Calculated properties

The etch step *RuO2 + *F → RuO2F(g) (the Ru is an adatom, and takes F from the terrace) on Ru(0001) with its terrace covered by 1.0 F per nm² (surface area of 1.01 nm² per cell) was studied in RPBE//r2SCAN+rVV10 (remark: not checked against measurements), where its E_rxn to the adsorbed product state equals -0.49 eV. Within r2SCAN+rVV10//rev-vdW-DF2, the reaction Mo(acac)* + O* → Mo(CH3C(O)CC(CH3)O)* + OH* on Mo(110) (acac: acetylacetonate) (remark: this method puts whole depositions too far uphill) is found to have a reaction energy with each species adsorbed separately of 0.77 eV.